DFT results

Within PET-MAD-S 1.6 (machine-learned potential), ordered AlAs0.8Sb0.2 (I-4, tetragonal) (uniaxial strain ε = +1.5% along [001]) is found to have a volume of 24.3 Å³/atom.
ordered CuSnP1.5Sb0.5 (C2, monoclinic) was studied in MACE-MPA-0 (machine-learned potential), where its formation energy equals -0.01 eV/atom.
Within HSE, ordered Cd0.5Zn0.5S0.25Te0.75 (R3m, rhombohedral) (remark: doubtful: it includes the strain energy of another functional's geometry) is found to have a formation energy of -0.56 eV/atom.
In3Te4 (R-3m, rhombohedral) ([11-20]–[0001] shear strain: +2.25%) was studied in HSE06+D3(BJ), where its calculated band gap equals 0.00 eV.
Within MACE-MPA-0 (machine-learned potential), Pb3Si3C8 (R3m, rhombohedral) (remark: doubtful: it relaxed to a cell whose proportions differ from the given one's by over 8%; without LO-TO splitting) is found to have a highest zone-center phonon of 1018 cm-1.
Mn4NiC2As (P-6m2) (+1.6% biaxial strain in the (11-20) plane) was studied in MACE-MPA-0 (machine-learned potential), where its energy relative to the unstrained cell equals 2.742 meV/atom and its mean in-plane stress, positive in tension equals 2.487 GPa.
Within r²SCAN, chalcopyrite AgAlSe2 (I-42d) (+1.6% uniaxial strain along [110], other dimensions held) is found to have a median energy of the optical transitions of 5.798 eV, an energy relative to the unstrained cell of 1.705 meV/atom and a uniaxial stress, positive in tension of 1.422 GPa.
Within HSE, NaSrHfNbO6 (P42/mmc, tetragonal) is found to have a calculated band gap of 3.92 eV.